Simulation summary

zincite (zinc(II) oxide), substitutional copper on the zinc site neighboring an interstitial lithium atom, charge +1, spin 1/2, about C1 symmetry, nucleus: Cu with 4 O at 1.87 to 2.29 Å and 1 Li at 2.41 Å, part of the defect and with the most spin by hybrid DFT (HSE06) (remark: transition-metal guests' couplings missed their lab check; much of the isotropic part may be the PAW potential's error; the orbital term is left out, and may be large) → isotropic hyperfine coupling constant a_iso for ⁶³Cu -172 MHz
zinc-blende gallium(III) phosphide (F-43m), substitutional copper on the gallium site, charge -1, spin 1/2, about C1 symmetry, nucleus: Cu with 4 P at 2.29 to 2.30 Å, part of the defect and with the most spin by PBEsol on HSE06 geometries (remark: transition-metal guests' couplings missed their lab check; much of the isotropic part may be the PAW potential's error; the orbital term is left out, and may be large) → isotropic hyperfine coupling constant a_iso for ⁶³Cu -42.5 MHz